| crystal | space group | case | functional | remark | result |
|---|---|---|---|---|---|
| Te4Zr5 | I4/m, no. 87 | (001) biaxial strain, ε = -1.6% | rSCAN | - | calculated band-gap energy 0.0 eV |
| CuGa2Te4 | Ama2, no. 40 | - | HSE06 | doubtful: it includes the strain energy of another functional's geometry | formation energy per atom -0.3 eV/atom |
| Ga3La4O12Sc | P-1, no. 2 | - | B1WC | - | calculated smallest valence-to-conduction band gap at the same k-point 5.948 eV |
| AlNi2PtSc4 | R-3m, no. 166 | (0001) biaxial strain, ε = -1.5% | HSE06 | - | mean atomic volume 17 Å³/atom |